Calculated properties

InN<sub>4</sub>ScY<sub>2</sub> (No. 160) by DFT-PBEsol -> electron effective mass 0.38 m_e
TiW (No. 65), -1% (001) biaxial strain by DFT-PBEsol -> lowest optical phonon at the zone centre (negative if imaginary) 153.8 cm⁻¹
CdMg<sub>2</sub>O<sub>4</sub>Sn (No. 107) by DFT-PBEsol -> formation energy -1.77 eV/atom
GaS, atomically thin sheet, uniaxial ΔL/L<sub>0</sub> = +1.5% along the in-plane direction orthogonal to a shortest lattice vector by DFT-PBEsol -> energy relative to the unstrained cell 1.374 meV/atom, uniaxial stress, positive in tension 1.224 N/m
Al3Si6N11 (P4bm) by DFT-PBEsol -> formation energy -0.88 eV/atom
Cd3S2Se (P3m1), -1% biaxial strain in the (0001) plane by PET-MAD-S 1.6+D3(BJ) (machine-learned potential) -> volume 25.8 Å³/atom
MoN<sub>5</sub>Nb<sub>2</sub>Zr<sub>2</sub> (No. 160) by DFT-PBEsol (remark: doubtful) -> density of states within about 0.2 eV of the Fermi level 0.473 states/eV per atom
AsIn<sub>2</sub>Li<sub>2</sub>Sb<sub>3</sub>Sn<sub>2</sub> (No. 42) by SevenNet-l3i5 (machine-learned potential) (remark: without LO-TO splitting) -> highest zone-center phonon 241 cm-1
HfZr2Ni3 (Amm2), +2.4% uniaxial strain along [100] by PET-OMat-S (machine-learned potential) -> volume 16.6 Å³/atom
GaInSb<sub>2</sub> (No. 166) by DFT-PBEsol -> lattice constant a 4.111 Å, lattice constant c 20.71 Å, density 7.035 g/cm³, mean distance to the nearest neighbour 2.893 Å, shortest distance from Ga to another atom 2.849 Å
NbOF2 (P4/mmm) by SevenNet-l3i5 (machine-learned potential) -> volume 17.0 Å³/atom
Mg<sub>2</sub>SSe (No. 123), +1.5% [110] uniaxial strain by DFT-PBEsol -> electron effective mass 0.31 m_e
FK<sub>3</sub>Te (No. 221), -1.2% (001) biaxial strain by PET-OMat-S (machine-learned potential) -> volume 29.7 Å³/atom
BaO<sub>9</sub>Sr<sub>2</sub>Zr<sub>3</sub> (No. 164) by DFT-r2SCAN -> formation energy -3.61 eV/atom
Al<sub>2</sub>O<sub>4</sub>Zn spinel (No. 227) by DFT-PBE (remark: doubtful: it includes the strain energy of another functional's geometry) -> formation energy -2.57 eV/atom [experiment: formation enthalpy = -2071.1 kJ/mol (cubic, 298 K)]
Ge<sub>3</sub>O<sub>8</sub>Si (No. 3), +3% [100] uniaxial strain by CHGNet 0.3.0 (machine-learned potential) -> volume 9.2 Å³/atom